{"compound": "Ir interstitial in a-CaMgSi2O6", "system": "q = 0, cell-to-cell mean", "method": "r2SCAN", "remark": "a learned potential made the glass", "Bader charge on the iridium (Ir) atom at the migration transition state [e]": -0.20, "total magnetic moment at the transition state of migration [μ_B]": 1, "distance between Ir and the closest neighboring atom in the activated state of migration [Å]": 2.00, "saddle-point strain energy of the amorphous network during migration [eV]": 2.88}
{"compound": "Ir interstitial in a-Ta2O5", "system": "q = +1, average of the lowest-energy sites of the cells", "method": "r2SCAN", "remark": "a learned potential made the glass", "net atomic charge of Ir from Bader analysis [e]": 0.76, "total magnetization [μ_B]": 0.0}
{"compound": "extra Ir atom in organosilicate low-k glass (SiCOH) with one methyl group bonded to each Si", "system": "q = +1, cell-to-cell mean", "method": "r2SCAN", "remark": "the glass is a bond-switching model", "Bader charge of Ir in the initial state of the migration [e]": 0.05, "M_tot (initial state of migration) [μ_B]": 0.0, "distance from Ir to its nearest atom at the start of migration [Å]": 1.58, "deformation energy of the glass, initial site of the hop [eV]": 7.61}